{"formula": "C2NbSc3Sn2", "sg": "P3m1, no. 156", "xc": "DFT-r2SCAN", "average Bader charge of Sc [e]": 1.61, "average Bader charge of Nb [e]": 1.32, "average Bader charge of Sn [e]": -0.94, "average Bader charge of C [e]": -2.14}